* CH2NH2 adsorbed on the Al/Sc-terminated Al3Sc(111) surface: RPBE//rev-vdW-DF2 (remark: the same calculation in rev-vdW-DF2 missed its lab check) reaction energy to form it from the gases CH4, NH3 and H2 1.21 eV
* near-interface Zn_Al in an a-Al2O3/a-InGaZnO4 stack, 1.6 Å into the amorphous Al2O3 from interface 1, at a site bonded to 4 O, Fermi level at the VBM of amorphous InGaZnO4, against hcp Zn and fcc Al: r²SCAN (remark: one site in one model; not converged with the cell's size; not checked against measurements) formation energy for a defect charge of -1 5.25 eV
* amorphous indium gallium zinc oxide (In:Ga:Zn = 1:1:2 in atomic ratio) with interstitial fluorine, fluoride site in the -1 state, F–cation distances 2.03 Å (Zn), 2.14 Å (Zn), 2.20 Å (In), EF at the CB edge, w.r.t. ½F2: HSE06 (relaxed in HSE06) (remark: a learned potential made the glass; not checked against measurements; one site in one model) energy of formation for charge state -1 -3.82 eV
* fluorine substituting for oxygen in amorphous indium gallium zinc oxide (In:Ga:Zn = 1:2:1), site: O, original coordination: 2 Ga (1.82, 1.90 Å) + 1 In (2.20 Å), Fermi level: CBM, reference states: ½F2 and ½O2: DD-PBE0 (remark: a learned potential made the glass; not checked against measurements; one site in one model; the ion has left its site, so it's more like an interstitial near a neutral vacancy) energy of formation for charge state -1 0.20 eV
* nitrogen substituting for oxygen in amorphous InGaZnO4, originally four-coordinate O site, 1.89 Å to Ga, 2.07 Å to Zn, 2.13 Å to In, 2.15 Å to Zn, Fermi level at the bottom of the conduction band, ½N2 and ½O2 as references: DD-PBE0 (remark: a learned potential made the glass; not checked against measurements, and a related check on crystals missed; a single hole may be bound too weakly; one site in one model) energy of formation for charge state 0 4.68 eV
* F-for-O substitution in amorphous Ga-Zn oxide with 5 Ga to every 1 Zn, site: O, original coordination: 2 Ga (1.80, 1.83 Å) + 1 Zn (2.03 Å), Fermi level: CBM, reference states: ½F2 and ½O2: DD-PBE0 (remark: a learned potential made the glass; not checked against measurements; one site in one model; the ion has left its site, so it's more like an interstitial near a neutral vacancy) energy of formation for charge state -1 -0.57 eV
* CH2OH adsorbed on Rh(111): optB88-vdW//rev-vdW-DF2 (remark: the same calculation in rev-vdW-DF2 missed its lab check) reaction energy to form it from the gases CH4, H2O and H2 0.87 eV
* SiHN(CH3)2 adsorbed on Ru/Si-terminated CsCl-type RuSi(110): r2SCAN+rVV10//rev-vdW-DF2 (remark: the same calculation in rev-vdW-DF2 missed its lab check) formation energy relative to CH4(g), NH3(g), SiH4(g) and H2(g) 0.28 eV
* SiCH3 adsorbed on Si-terminated ZrSi2(021) (axes c < a < b): RPBE//rev-vdW-DF2 (remark: the same calculation in rev-vdW-DF2 missed its lab check) reaction energy to form it from the gases CH4, SiH4 and H2 -0.17 eV
* PF adsorbed on Si-terminated CoSi2(111): RPBE//rev-vdW-DF2 (remark: the same calculation in rev-vdW-DF2 missed its lab check) reaction energy to form it from the gases HF, PH3 and H2 -0.54 eV
* AlH adsorbed on Al-terminated θ-CuAl2(001): rev-vdW-DF2 (remark: this method missed its lab check) formation energy with respect to solid Al and gas-phase H2 -0.06 eV
* Ru(cyclo[C(CHCH3)CHCHCHCHCH])(chd) adsorbed on Ru(10-11), chd: 1,3-cyclohexadiene: rev-vdW-DF2 (remark: this method missed its lab check) formation energy referenced to solid Ru and gas-phase CH4 and H2 9.88 eV
* SiHCH3 on Ni-terminated delta-Ni2Si(100) (axes b < a < c): optB88-vdW//rev-vdW-DF2 (remark: the same calculation in rev-vdW-DF2 missed its lab check) reaction energy to form it from the gases CH4, SiH4 and H2 -0.92 eV
* Rh(CH2CHCH2)(CO) adsorbed on Si-terminated MnP-type RhSi(011) (axes b < a < c): rev-vdW-DF2 (remark: this method missed its lab check) E_f (vs. Rh(s), CH4(g), H2O(g), H2(g)) 3.17 eV
* OSiO adspecies on the Si termination of NiSi2(111): RPBE//rev-vdW-DF2 (remark: the same calculation in rev-vdW-DF2 missed its lab check) reaction energy to form it from the gases H2O, SiH4 and H2 -1.91 eV
* atomic Co adsorbed on Co/Si-terminated CoSi(100) precovered with 6.8 SiCl per nm², slab area 1.17 × 10⁻¹⁴ cm² per cell: rev-vdW-DF2 (remark: this method missed its lab check on clean surfaces; the layer has a lower arrangement that the search missed) formation energy with respect to Co(s) -0.51 eV, coverage-induced change in adsorption energy from the clean surface (positive if weaker) -1.63 eV